Simulation summary

When a freestanding [110]-oriented nanowire, 0.65 nm in diameter, of Pt2Si (I4/mmm, tetragonal) (modeled as a periodic Pt8Si4 cell of 12 atoms) is calculated with PBEsol on rescaled r2SCAN geometries (remark: partly reconstructed from the ideal cut), the broadened density of states at the Fermi level (EF in the band gap) is 0.261 states/(eV atom).
We ran r²SCAN on a free-standing 0.94 nm diameter [100] nanowire of OsSi (Pm-3m) (16 atoms per repeat, as Os8Si8) (remark: magnetic here, unlike the bulk, perhaps spuriously; functionals differ widely on its moments; its moments gain little, and may vanish with more k-points) and found that its Fermi-level DOS per atom is 0.508 states/(eV atom).
When randomly placed S atoms on Al sites in Al (Fm-3m) (5.8 per 100 lattice sites) is calculated with LDA on PBEsol geometries (remark: many defects may have changed form on relaxing), the Fermi-level DOS per atom is 0.40 states/(eV atom).
We ran RPBE on rescaled r2SCAN geometries on a freestanding 2.2 nm (100) film of NTa (Fm-3m, cubic) (thickness of 10 atomic planes) and found that its Fermi-level DOS per atom is 0.361 states/(eV atom).
We ran LDA on PBEsol geometries on randomly distributed substitutional Ag on Ru sites in Ru (P63/mmc, hexagonal) (defect-to-lattice-site ratio 12.0:100) and found that its Fermi-level DOS per atom is 0.88 states/(eV atom).
We ran PBEsol on rescaled r2SCAN geometries on a freestanding [001]-oriented nanowire, 0.41 nm in diameter, of HfSi2 (Cmcm, orthorhombic) (modeled as a periodic HfSi2 cell of 3 atoms) (remark: functionals differ widely on its moments) and found that its broadened density of states at the Fermi level (EF in the band gap) is 0.980 states/(eV atom).
We ran r²SCAN on a freestanding [110]-oriented nanowire, 0.77 nm in diameter, of Al3Os2 (I4/mmm, tetragonal) (modeled as a periodic Al9Os6 cell of 15 atoms) (remark: magnetic here, unlike the bulk, perhaps spuriously; another spin state competes) and found that its Fermi-level DOS per atom is 0.547 states/(eV atom).
When randomly placed Sb atoms on Al sites in Al3Sc (Pm-3m) (2.9 per 100 lattice sites, or 4% of the Al sites) is calculated with LDA on PBEsol geometries, the Fermi-level DOS per atom is 0.38 states/(eV atom).
When a freestanding [0001]-oriented nanowire, 0.86 nm in diameter, of Al3Cu2 (P-3m1, trigonal) (modeled as a periodic Al12Cu8 cell of 20 atoms) is calculated with r²SCAN, the Fermi-level DOS per atom is 0.262 states/(eV atom).
We ran r²SCAN on a free-standing 0.93 nm thick (010) film of RhSi (Pnma) (6 atomic layers) and found that its Fermi-level DOS per atom is 0.356 states/(eV atom).
We ran GGA-PBEsol on randomly distributed substitutional Ir on Rh sites in Rh (Fm-3m, cubic) (defect-to-lattice-site ratio 5.8:100) and found that its Fermi-level DOS per atom is 1.2 states/(eV atom).
We ran r²SCAN on a freestanding [100]-oriented nanowire, 0.57 nm in diameter, of NW2 (I41/amd, tetragonal) (modeled as a periodic W6N3 cell of 9 atoms) (remark: partly reconstructed from the ideal cut; magnetic here, unlike the bulk, perhaps spuriously) and found that its broadened density of states at the Fermi level (EF in the band gap) is 0.0426 states/(eV atom).
We ran PBEsol + non-self-consistent spin-orbit coupling on rescaled r2SCAN geometries on a freestanding 0.65 nm (0001) film of Os (P63/mmc, hexagonal) (thickness: 3 atomic layers, adsorbate: Cl (ordered, top side only), coverage: 7.7 atoms/nm²) and found that its electronic density of states D(EF) per atom of the conducting material is 0.657 states/(eV atom).
When randomly placed Sb atoms on Al sites in NiAl (Pm-3m) (2.8 per 100 lattice sites, or 6% of the Al sites) is calculated with LDA on PBEsol geometries, the Fermi-level DOS per atom is 0.38 states/(eV atom).
We ran GGA-PBEsol on randomly distributed substitutional Ag on Ta sites in Ta (Im-3m, cubic) (defect-to-lattice-site ratio 12.0:100) and found that its Fermi-level DOS per atom is 0.98 states/(eV atom).
We ran PBEsol on rescaled r2SCAN geometries on a freestanding 0.45 nm (0001) film of Re (P63/mmc, hexagonal) (thickness of 2 atomic planes) and found that its Fermi-level DOS per atom is 1.15 states/(eV atom).